Calculated properties

- NH2NH adsorbed on Ru(0001) precovered with 9.8 NH per nm², 1.02 nm² cell: RPBE//rev-vdW-DF2 (remark: the same calculation in rev-vdW-DF2 missed its lab check on clean surfaces; the layer rearranges into a higher form than its reference, and a lower one may exist) formation energy (against NH3(g) and H2(g)) 3.00 eV, change in adsorption energy from the clean surface (positive if weaker) 1.92 eV
- one added water molecule (whole or as two hydroxyls) in amorphous In-Zn oxide (In:Zn = 5:1), mean over sites beside voids, Fermi level at the conduction band minimum, against water vapour: DD-PBE0 (remark: a learned potential made the glass; not checked against measurements, and a related check on crystals missed; without dispersion) formation energy (charge 0, as two hydroxyls) -1.18 eV, formation energy (charge 0, as a whole molecule) -0.46 eV
- O_i in a-In-Ga-Zn-O (In:Ga:Zn = 4:2:3), EF = Ec, μ = ½E(O2), O_a–O_b peroxo species when q = 0, r(O_a–In) = 2.11, 2.29 Å, r(O_b–In) = 2.17, 2.21 Å: HISS (remark: a learned potential made the glass; not checked against measurements, and a related check on crystals missed; one site in one model) formation energy (charge 0) 0.98 eV, formation energy (charge -2) -0.98 eV
- AlH(CH3) on Al-terminated Al3Ta(110): RPBE//rev-vdW-DF2 (remark: the same calculation in rev-vdW-DF2 missed its lab check) formation energy (against Al(s) and CH4(g)) 0.38 eV
- CH3C on the (321) surface of molybdenum: rev-vdW-DF2 (remark: this method missed its lab check) formation energy (against CH4(g) and H2(g)) 0.87 eV
- adsorbed Rh(cyclo-CH2CH2CHCHCH2CHCHCH) on the (111) facet of rhodium: optB88-vdW//rev-vdW-DF2 (remark: the same calculation in rev-vdW-DF2 missed its lab check) formation energy (against Rh(s), CH4(g) and H2(g)) 7.26 eV
- CHCC adsorbed on Si-terminated CoSi2(111) precovered with 16.1 Si per nm², 1.12 nm² cell: RPBE//rev-vdW-DF2 (remark: the same calculation in rev-vdW-DF2 missed its lab check on clean surfaces) formation energy (against CH4(g) and H2(g)) 6.55 eV, change in adsorption energy from the clean surface (positive if weaker) 0.56 eV
- Mo(N(CH3)2)(NH3) adsorbed on Mo/N-terminated β-Mo2N(001): RPBE//rev-vdW-DF2 (remark: the same calculation in rev-vdW-DF2 missed its lab check) formation energy (against Mo(s), CH4(g), NH3(g) and H2(g)) 2.73 eV
- SiHOC(CH3)(CHC(CH3)(O)) adsorbed on Si-terminated NiSi2(111): RPBE//rev-vdW-DF2 (remark: the same calculation in rev-vdW-DF2 missed its lab check) formation energy (against CH4(g), H2O(g), SiH4(g) and H2(g)) 5.62 eV
- O-site Cl dopant in a-InGaZnO4, original O coordination: 1 Ga at 1.90 Å, 1 Zn at 2.13 Å, 2 In at 2.18 and 2.25 Å, electron chemical potential at the CBM, referred to half a molecule each of Cl2 and O2: HISS (remark: a learned potential made the glass; not checked against measurements; one site in one model; the ion has left its site, so it's more like an interstitial near a neutral vacancy; includes a lasting rearrangement of the glass) formation energy (charge -1) 2.91 eV
- TaN (tantalum mononitride) (P-6m2), neutral nitrogen vacancy: optB86b-vdW on r²SCAN geometries (remark: not checked against measurements; may not be converged with the cell's size) formation energy (against N2) 5.05 eV
- CH3CH2C(O)CHCHCHCH adsorbed on Ir(111): rev-vdW-DF2 (remark: this method missed its lab check) formation energy (against CH4(g), H2O(g) and H2(g)) 5.36 eV